We ran r2SCAN meta-GGA on Ti2WRu4Si (P4/mmm) and found that its formation energy is -0.6 eV/atom.
When LiCr5S8 (C2/m) is calculated with r2SCAN meta-GGA, the density ρ is 3.71 g/cm3, the formation energy with respect to competing phases is 24 meV per atom and the cohesive energy (E_coh) is 4.14 eV/atom.